Calculated properties

| crystal | space group | system | method | remark | result |
|---|---|---|---|---|---|
| NbWMo₂Te₈ | P6̄m2, no. 187 | I substituting for Te (site 4 of 4), 1 in every 32 substituted | BEEF-vdW | doubtful: the cells may differ in a second way, such as a distortion that only some of them made, so their differences needn't come from the stated change | density of electronic states g(E) within roughly 0.4 eV on either side of the Fermi level 0.375 states/eV per atom |
| layered perovskite Sr₂RuO₄ | - | (001) surface plane, 6.3 Å thick film | SevenNet-0 (machine-learned potential) | - | E_surf 0.61 J/m² |
| RbInMo₂O₈ | P3̄m1, no. 164 | N substituting for O (1-fold site), 1 in every 24 substituted | LDA | doubtful: it includes the strain energy of another functional's geometry | substitution energy 5.05 eV |
| Ca₂Ni₃ZnSi₄ | C222, no. 21 | Pd substituting for Ni (4-fold site), 1 in every 9 substituted | MACE-MPA-0 (machine-learned potential) | - | substitution energy -0.49 eV |
| Ag₂CrGaF₈ | Cmmm, no. 65 | (010) surface plane, 7.6 Å thick film | r2SCAN | - | largest single-site spin moment (m_max) 2.540 μ_B |
| rhombohedral LaAlO₃ | - | Ru substituting for Al, 1 in every 8 substituted | PBEsol | - | cell spin magnetic moment 1 μ_B; largest single-site spin moment (m_max) 0.609 μ_B |
| VPd | Pnma | - | PBEsol | - | a 9.217 Å; cell parameter along the b axis 4.342 Å; c lattice constant 5.463 Å; calculated density 9.560 g/cc; mean NN distance 2.620 Å; minimum nearest-neighbour distance 2.597 Å |
| In₂AlP₃ | Cmc2₁, no. 36 | - | vdW-DF3-opt1 | - | computed band gap 1.12 eV |